DFT results

According to GGA-PBE, B2 CoAl (pressure: 3 GPa) has a density of states within about 0.2 eV of the Fermi level of 0.419 states/eV per atom and a mean Fermi velocity of 2.861 10⁵ m/s. At the LDA (VWN) level, NiMo (P4/mmm) shows a density of states within about 0.2 eV of the Fermi level of 1.042 states/eV per atom, a mean Fermi velocity of 4.018 10⁵ m/s, a Drude plasma energy (mean over directions) of 7.041 eV, a Drude plasma energy (in the basal plane) of 7.515 eV, a Drude plasma energy (along c) of 5.981 eV and a resistivity times mean free path, ρλ (mean over directions) of 5.266 10⁻¹⁶ Ω m². According to GGA-PBEsol, NaLaAg2Zn2 (Cm) (+0.8% uniaxial strain along [010]) has a density of states within about 0.2 eV of the Fermi level of 0.603 states/eV per atom, an energy relative to the unstrained cell of 0.199 meV/atom and a uniaxial stress, positive in tension of 0.540 GPa. According to vdW-DF-cx, HfTiC2 (R-3m) (-1.5% biaxial strain in the (0001) plane) has a density of states within about 0.2 eV of the Fermi level of 0.148 states/eV per atom. According to r²SCAN, a 2D form of In₂Te₃ (indium telluride) has a density of states within about 0.2 eV of the Fermi level of 0.256 states/eV per atom. According to GGA-PBE, HfZr2Nb2N5 (I4mm) (at 20 GPa) has a density of states within about 0.2 eV of the Fermi level of 0.319 states/eV per atom. According to DFT-LDA, orthorhombic ZrWGeSi₃ (Amm2) (keeping the TaWGeSi₃ lattice) has a density of states within about 0.2 eV of the Fermi level of 0.339 states/eV per atom. According to r²SCAN, hexagonal ordered Hf₀.₅Ti₀.₅N (P-6m2) has a density of states within about 0.2 eV of the Fermi level of 0.265 states/eV per atom and a mean Fermi velocity of 4.192 10⁵ m/s. According to GGA-PBE, rhombohedral Zr₃CN (R-3) has a density of states within about 0.2 eV of the Fermi level of 0.728 states/eV per atom. According to revPBE, tetragonal Ba-Zr-In compound BaZrIn₆ (P4/mmm) (+1% axial strain in the [001] direction) has a density of states within about 0.2 eV of the Fermi level of 0.544 states/eV per atom, an energy relative to the unstrained cell of 0.393 meV/atom and a uniaxial stress, positive in tension of 0.486 GPa. At the DFT-LDA level, orthorhombic VNbS₄ (vanadium niobium sulfide) (Cmmm) shows a density of states within about 0.2 eV of the Fermi level of 0.632 states/eV per atom. According to GGA-PBEsol, orthorhombic Hf₂ZrNbSi₄ (hafnium zirconium niobium silicide) (Pmm2) has a density of states within about 0.2 eV of the Fermi level of 0.477 states/eV per atom. At the DFT-LDA level, Ir2NiAgAl4 (Cmmm) shows a density of states within about 0.2 eV of the Fermi level of 0.334 states/eV per atom. According to AM05, MnP-type NiSi (Pnma) (+0.5% uniaxial strain along [010]) has a density of states within about 0.2 eV of the Fermi level of 0.237 states/eV per atom, an energy relative to the unstrained cell of 0.136 meV/atom and a uniaxial stress, positive in tension of 0.450 GPa. At the GGA-PBEsol level, a 2D form of TiSSe shows a density of states within about 0.2 eV of the Fermi level of 0.272 states/eV per atom. At the PBE+D3(BJ) level, 1T-PtSe2 (P-3m1) shows a density of states within about 0.2 eV of the Fermi level of 0.245 states/eV per atom, a mean Fermi velocity of 4.600 10⁵ m/s, a shear modulus (Hill average) of 43.77 GPa, a Young's modulus (Hill average) of 108.8 GPa, an elastic constant C11 of 192.5 GPa and an elastic constant C12 of 61.77 GPa. At the PBE+U level, tetragonal La₂FeAlO₆ (lanthanum iron aluminum oxide) (P4/mmm) shows a density of states within about 0.2 eV of the Fermi level of 0.030 states/eV per atom and a spin polarisation near the Fermi level of -5.55 %. According to optB86b-vdW, bcc Ti has a density of states within about 0.2 eV of the Fermi level of 2.202 states/eV per atom and a mean Fermi velocity of 3.065 10⁵ m/s. According to GGA-PBE, MnCoPt3Pd3 (P-4m2) (-3.6% uniaxial strain along [001], other dimensions held) has a density of states within about 0.2 eV of the Fermi level of 1.153 states/eV per atom, a spin polarisation near the Fermi level of -25.74 %, a largest spin moment on one atom of 3.779 μB, an energy relative to the unstrained cell of 16.21 meV/atom and a uniaxial stress, positive in tension of -10.04 GPa. According to GGA-PBEsol, trigonal PbIrPAs (P3m1) (+2% (0001) biaxial strain) has a density of states within about 0.2 eV of the Fermi level of 0.473 states/eV per atom, a mean Fermi velocity of 5.840 10⁵ m/s, an energy relative to the unstrained cell of 8.675 meV/atom and a mean in-plane stress, positive in tension of 2.749 GPa. According to r²SCAN, trigonal Mo-Cr compound Mo₂Cr (P-3m1) has a density of states within about 0.2 eV of the Fermi level of 0.894 states/eV per atom. At the SCAN level, rhombohedral Pd-Al-Sn compound Pd₄Al₃Sn (R3) shows a density of states within about 0.2 eV of the Fermi level of 0.195 states/eV per atom. According to GGA-PBEsol, B2 AuZn (Pm-3m) (under biaxial strain of +2% in the (001) plane, other dimensions fixed) has a density of states within about 0.2 eV of the Fermi level of 0.243 states/eV per atom, a mean Fermi velocity of 14.49 10⁵ m/s, an energy relative to the unstrained cell of 8.899 meV/atom and a mean in-plane stress, positive in tension of 4.889 GPa. At the GGA-PBEsol level, orthorhombic In₃N₂As (Imm2) (under biaxial strain of +2% in the (001) plane, other dimensions fixed) shows a density of states within about 0.2 eV of the Fermi level of 0.094 states/eV per atom, an energy relative to the unstrained cell of 9.216 meV/atom and a mean in-plane stress, positive in tension of 3.899 GPa. At the GGA-PBE level, hexagonal NbP (niobium phosphide) (P-6m2) shows a density of states within about 0.2 eV of the Fermi level of 0.252 states/eV per atom and a mean Fermi velocity of 3.174 10⁵ m/s. According to MS2, tetragonal Ti-W-Rh compound TiWRh₂ (P4/mmm) has a density of states within about 0.2 eV of the Fermi level of 0.813 states/eV per atom and a mean Fermi velocity of 4.362 10⁵ m/s. At the DFT-LDA level, rhombohedral Ni₃In₂PBr (R3m) shows a density of states within about 0.2 eV of the Fermi level of 0.447 states/eV per atom. At the GGA-PBE level, cubic La₃HgN (lanthanum mercury nitride) (Pm-3m) (pressure: 1 GPa) shows a density of states within about 0.2 eV of the Fermi level of 0.852 states/eV per atom. At the r²SCAN level, hexagonal GaP (gallium phosphide) (P-6m2) shows a density of states within about 0.2 eV of the Fermi level of 0.338 states/eV per atom and a mean Fermi velocity of 11.33 10⁵ m/s. At the r²SCAN level, tetragonal CuGaSe₂ (copper gallium selenide) (P4/mmm) shows a density of states within about 0.2 eV of the Fermi level of 0.384 states/eV per atom and a mean Fermi velocity of 7.556 10⁵ m/s. According to SCAN, Ti2Ru3RhAl2 (P4/mmm) (-1% biaxial strain in the (001) plane) has a density of states within about 0.2 eV of the Fermi level of 0.281 states/eV per atom. According to r²SCAN, tetragonal SrPbGe₂O₆ (P4/mmm) (under uniaxial strain of +2.25% in the [001] direction, other dimensions fixed) has a density of states within about 0.2 eV of the Fermi level of 0.005 states/eV per atom, an energy relative to the unstrained cell of 5.164 meV/atom and a uniaxial stress, positive in tension of 6.691 GPa.